Simulation summary

| compound | space group | method | net magnetization [μ_B/atom] |
|---|---|---|---|
| CaRh(OH)Te2 | P3m1 | r2SCAN+rVV10 | 0.00 |
| Zr3MoSi4O16 | Pmm2 | DFT (r2SCAN) | 0.00 |